Computed values

At the HSE06 level, NaAg3ZrS4 [P-43m] shows a calculated minimum direct band gap of 2.980 eV.
At the r²SCAN level, Pd2CuAs [Fm-3m] shows a lattice parameter along the a axis of 6.124 Å, a theoretical density of 10.16 g cm⁻³ and a mean NN distance of 2.652 Å.